First-principles data

Au2Ta3 [I4/mmm] was studied in SevenNet-l3i5 (machine-learned potential), where its elastic stiffness c44 equals 50.28 GPa, its Voigt-Reuss-Hill Poisson ratio ν_VRH equals 0.404, its aggregate compressional wave velocity V_P equals 3.673 km s⁻¹, its aggregate shear-wave velocity V_S equals 1.476 km s⁻¹ and its Debye temperature from elastic constants equals 189.8 K.
the (110) SnPb4S5 surface [C2/m] (7.8 Å film) was studied in LDA, where its EA equals 3.93 eV.
Within LDA, the (100) InAu3Sb2 surface [I4/mmm] (7.9 Å film) (remark: doubtful: it includes the strain energy of another functional's geometry) is found to have a surface energy σ of 1.05 J/m^2.
The (010) surface of Ca5S4Se [C2/m] (4.0 Å film) was studied in HSE06, where its surface energy σ equals 0.77 J/m^2.